{"compound": "cubic WN", "space_group": "Pm-3m", "system": "Au in solid solution, rich limits set by the pure elements or spontaneous vacancies, ignoring other compounds", "method": "RPBE on r2SCAN geometries", "remark": "not checked against measurements", "activation energy for interstitial diffusion at equilibrium under W-rich conditions, referenced to the most stable site [eV]": 4.33, "activation energy for interstitial diffusion at equilibrium under N-rich conditions, referenced to the most stable site [eV]": 4.26}
{"compound": "organosilicate glass (SiCOH) with two methyl groups to three Si (modelled as Si27C18O45H54)", "system": "reaction Si-O + NH3 → Si-NH2 + H-O of one molecule with one Si-O bond, at one 1.63 Å bond picked for a low transition state, with the attacked Si bonded to 4 O, and the leaving O to 2 Si at an angle of 126° to the bond", "method": "PBE0-D3(BJ) on r2SCAN+rVV10 geometries", "remark": "the same calculation in r2SCAN+rVV10 missed its lab check on reaction energies; the glass is a bond-switching model", "reaction energy relative to the gas-phase molecule and the pristine glass (negative = exothermic) [eV]": 0.06}
{"compound": "freestanding Hf0.5Zr0.5O2 membrane with (011) faces and 8 cation layers, derived from the polar oIII polymorph (Pca2_1)", "system": "polar axis c, Hf and Zr in alternate planes, with 4 H2O taken up on each face per 37 Å² cell", "method": "r2SCAN+rVV10", "remark": "not checked against measurements", "mean Bader charge of H2O bound to no cations (at the polarization's negative face) [e]": -0.01, "⟨d(M–H2O)⟩ for H2O bound to 1 cation on the P− face [Å]": 2.28, "average Bader charge of H2O coordinated to 1 cation on the negatively polarized surface [e]": 0.01}
{"compound": "gas-phase reaction Hf(CH3O)3Cp + SiH(NH2)3 → HfH(CH3O)2Cp + Si(NH2)3(OCH3)", "system": "second reactant: a molecular model of a hydride on nitride; surface modeled: silicon nitride", "method": "PW6B95-D3(BJ)//ωB97X-D3(BJ)", "remark": "not checked against measurements; the saddle lies below the separated products; another of the model's groups binds in the highest saddle, which may lie too low", "activation enthalpy ΔH‡ at 298 K for the singlet pathway from isolated reactants [kJ/mol]": -14.8}
{"compound": "Ag_4/TiN(100) (clean surface)", "system": "lowest form found, unreacted with the surface", "method": "RPBE", "remark": "the same calculation in r2SCAN+rVV10 missed its lab check; a larger cell may hold a lower, longer shape", "energy per atom to break the cluster up completely into isolated adatoms on the surface [eV]": 0.32, "binding energy of one atom to the rest of the adsorbed cluster, relative to an isolated adatom (positive if bound) [eV]": 0.35, "E/atom above the bulk metal [eV]": 0.74, "energy released per atom on forming the adsorbed cluster from free gas-phase atoms (positive if exothermic) [eV]": 1.27, "energy required to break up into separate 2- and 2-atom clusters on the surface [eV]": 0.84}
{"compound": "zinc-blende Ge0.5Si0.5", "space_group": "F-43m", "system": "W_Ge defect", "method": "DD-RSH-CAM", "PL FWHM (300 K, hole capture, initial charge -1) [eV]": 0.21}
{"compound": "an isolated pair of neutral Sb and Hg atoms", "system": "lowest electronic state found, head-on collision, by centre-of-mass energy", "method": "scalar-relativistic r2SCAN", "remark": "not checked against measurements", "minimum interatomic separation R_min in a collision at 1000 eV [Å]": 0.772, "minimum interatomic separation R_min in a collision at 3000 eV [Å]": 0.568}
{"compound": "an antiparallel bilayer of SnS2 in AbC AcB stacking", "system": "under a vertical pressure of 8 GPa, sites lettered from the bottom, anions in capitals", "method": "LDA", "remark": "not checked against measurements", "valence-band maximum (VBM) vs. vacuum above the slab [eV]": -6.361, "energy of the conduction band bottom with the top-side vacuum level set to zero [eV]": -5.413}
{"compound": "β-Si3N4", "system": "O_i-C_N pair, charge +1, on the N site with 3 Si at 1.73 Å", "method": "r2SCAN", "remark": "such values missed their lab check", "initial-state N 1s core-level binding energy shift relative to the pristine crystal for an atom 2.7 Å from the defect center [eV]": 0.58, "initial-state N 1s core-level binding-energy shift relative to the perfect crystal, averaged over 2 atoms 2.8 Å from the defect center [eV]": 1.02, "initial-state N 1s core-level binding-energy shift relative to the perfect crystal, averaged over 3 atoms 2.9 Å from the defect center [eV]": 0.63, "initial-state N 1s core-level binding-energy shift relative to the perfect crystal, averaged over 2 atoms 3.0 Å from the defect center [eV]": 0.57, "initial-state N 1s core-level binding-energy shift relative to the perfect crystal, averaged over 2 atoms 3.1 Å from the defect center [eV]": 0.64, "initial-state N 1s core-level binding energy shift relative to the pristine crystal for an atom 3.2 Å from the defect center [eV]": 0.37}
{"compound": "CH2CHC + O → CHCHC + OH reaction with all species adsorbed on Co(0001)", "method": "rev-vdW-DF2", "remark": "not checked against measurements", "ΔE of reaction with adsorbates at infinite separation [eV]": 0.26}
{"compound": "free-standing rutile (P42/mnm) GeO2(001) slab with 6 cation layers", "system": "bare", "method": "r2SCAN+rVV10", "remark": "not checked against measurements", "mean Bader charge of the cations in cation layer 1, counted inward from the surface and averaged over the two faces [e]": 2.39, "mean Bader charge of the cations in cation layer 2, counted inward from the surface and averaged over the two faces [e]": 2.53, "mean Bader charge of the cations in cation layer 3, counted inward from the surface and averaged over the two faces [e]": 2.57}
{"compound": "gas-phase dissociative electron attachment e⁻ + MoO2EtCl → MoO2Et⁻ (rearranged) + Cl", "method": "B2GP-PLYP-D3(BJ)//ωB97X-D3(BJ)", "remark": "not checked against measurements", "thermochemical threshold at 0 K [eV]": 1.76}
{"compound": "a-Al2O3 with a surface OH coverage of 7.2 per nm²", "system": "reaction O-H* + BuCHCH2 → O-(BuCHCH2·H)* (BuCHCH2 = 1-hexene), 1.11 nm² cell, gas at 10 Pa", "method": "transition-state theory on HSE06-D3(BJ)//r2SCAN+rVV10", "remark": "r2SCAN+rVV10 missed its lab check on sticking probabilities; one patch of a glass that a learned potential made; the product can fall back, so it assumes a further step that takes 1 s; the slab has a lower form", "lg(r_net / s⁻¹) per site, competing pathways excluded, T = 150 °C": -12.0, "lg(r_net / s⁻¹) per site, competing pathways excluded, T = 250 °C": -10.1, "lg(r_net / s⁻¹) per site, competing pathways excluded, T = 350 °C": -8.9, "lg(r_net / s⁻¹) per site, competing pathways excluded, T = 450 °C": -9.0}
{"compound": "zinc-blende InP", "space_group": "F-43m", "system": "Na on In's site, charge -2, no free-carrier scattering, 1e20 defects/cm³", "method": "r2SCAN + T-matrix and Boltzmann transport", "remark": "this method missed its lab check on dopants that give free carriers", "lattice thermal conductivity at 300 K with defect scattering from the mass difference only [W/m-K]": 34.9}
{"compound": "a-SiO2 with a surface OH coverage of 4.1 per nm²", "system": "reaction C2H5O* + H2 → EtOH + H* at a full inhibitor layer of ethanol (bound by EtOH + OH* → C2H5O* + H2O; 3.4 per nm²), 1.45 nm² cell, gas at 10 Pa", "method": "transition-state theory on optB88-vdW//r2SCAN+rVV10", "remark": "r2SCAN+rVV10 missed its lab check on layers' densities and losses; one patch of a glass that a learned potential made; the saddle covers only part of the step; the slab has a lower form", "Arrhenius activation energy Ea with the adsorbed state as initial state, T = 250 °C [eV]": 2.31, "base-10 logarithm of the unimolecular rate constant from the adsorbed state in s⁻¹ at 250 °C": -12.1, "log10 of the back-reaction rate constant in s⁻¹ at 250 °C": -0.2, "log10 of the fraction of impinging molecules that react at 250 °C": -23.7}
{"compound": "electron-attachment-induced cleavage of vapor-phase SiH2F2 into neutral SiHF2 and the atomic hydrogen anion", "method": "CCSD(T)//ωB97X-D3(BJ)", "remark": "not checked against measurements", "thermochemical threshold at 0 K [eV]": 3.39}